compound  case  functional  remark  result
Si(100)-(2×1), with one Cl on each dimer atom  etch step (*Si)2GeCl2 + HCl(g) → (*Si)GeCl3 + *SiH (HCl breaking the Ge-Si back bond; once the site has reacted with 1 Cl2; Ge in place of the reacting Si atom), 1.18 nm² cell  transition-state theory on rev-vdW-DF2//r2SCAN+rVV10  r2SCAN+rVV10 missed its lab check on barriers; a lower path may exist; includes the strain of a crowded layer  base-10 logarithm of the forward rate per unoccupied site in s⁻¹, from the gas at 1 Torr, 25 °C -19.0; base-10 logarithm of the forward rate per unoccupied site in s⁻¹, from the gas at 1 Torr, 250 °C -9.8; base-10 logarithm of the forward rate per unoccupied site in s⁻¹, from the gas at 1 Torr, 600 °C -4.8; log10(k/s⁻¹) from the adsorbed state at 25 °C -14.4; log10(k/s⁻¹) from the adsorbed state at 250 °C -3.5; log10(k/s⁻¹) from the adsorbed state at 600 °C 2.2
H-terminated Si0.5Ge0.5(100)-(2×1) surface with one H per dimer atom  etch step H2O2(g) → H2O (near the surface, with no covalent bond to it) + O (on the site's own Ge and its neighbour Si), with the surface's Ge-Si (the named bond) parted (the first reaction of H2O2 near the Ge-Si dimer bond of (*Si)2(*SiH)GeH), site with one Si atom initially bonded to one H (1.49 Å) and three Ge (2.38, 2.39, 2.44 Å), 1.22 nm² surface cell  transition-state theory on RPBE//r2SCAN+rVV10  r2SCAN+rVV10 missed its lab check on barriers; another bond may react more easily; one random arrangement of the alloy  base-10 logarithm of the forward rate per unoccupied site in s⁻¹, from the gas at 1 Torr, 25 °C -10.5; base-10 logarithm of the forward rate per unoccupied site in s⁻¹, from the gas at 1 Torr, 250 °C -5.0; base-10 logarithm of the forward rate per unoccupied site in s⁻¹, from the gas at 1 Torr, 600 °C -1.8
OH-covered a-SiO2 with 4.1 OH nm⁻²  reaction OH* + MeSO3H → O3SMe* + H2O (surface group's replacement), surface supercell of 1.45 nm²  transition-state theory on HSE06-D3(BJ)//r2SCAN+rVV10  not checked against measurements; one patch of a glass that a learned potential made  log10 of the rate in s⁻¹ per unoccupied site for gas-phase reactant at 1 Torr crossing the barrier at 200 °C 1.5; log10 of the rate in s⁻¹ per unoccupied site for gas-phase reactant at 1 Torr crossing the barrier at 300 °C 1.0; log10 of the rate in s⁻¹ per unoccupied site for gas-phase reactant at 1 Torr crossing the barrier at 400 °C 0.7; log10(k/s⁻¹) from the adsorbed state at 100 °C -0.9; log10(k/s⁻¹) from the adsorbed state at 200 °C 1.6; log10(k/s⁻¹) from the adsorbed state at 300 °C 3.2
clean GaAs (110)  reaction AsH3(g) → AsH2* + H* (dissociative adsorption; AsH2 goes to the Ga atom and H to the As atom) at two bonded surface atoms (bare Ga and bare As), surface supercell of 1.35 nm²  transition-state theory on rev-vdW-DF2//r2SCAN+rVV10  r2SCAN+rVV10 missed its lab check on barriers  log10 of the rate in s⁻¹ per unoccupied site for gas-phase reactant at 1 Torr crossing the barrier at 400 °C -2.5; log10 of the rate in s⁻¹ per unoccupied site for gas-phase reactant at 1 Torr crossing the barrier at 550 °C -1.5; log10 of the rate in s⁻¹ per unoccupied site for gas-phase reactant at 1 Torr crossing the barrier at 700 °C -0.8; log10(k/s⁻¹) from the adsorbed state at 400 °C 4.4; log10(k/s⁻¹) from the adsorbed state at 550 °C 5.9; log10(k/s⁻¹) from the adsorbed state at 700 °C 6.9